HfZr₂TiO₈ (hafnium zirconium titanium oxide) [Cmm2, #35] ((001) plane strained biaxially by -1.5%) was studied in PET-OMAD-S+D3(BJ) (machine-learned potential), where its E_strained − E_unstrained equals 6.087 meV per atom and its average of the two in-plane principal stresses (tension taken as positive) equals -5.590 GPa.

Within PET-MAD-S 1.6+D3(BJ) (machine-learned potential), tetragonal hafnium(IV) oxide (under biaxial strain of -3.6% in the (001) plane, other dimensions fixed) is found to have an E_strained − E_unstrained of 61.76 meV per atom and an average of the two in-plane principal stresses (tension taken as positive) of -26.96 GPa.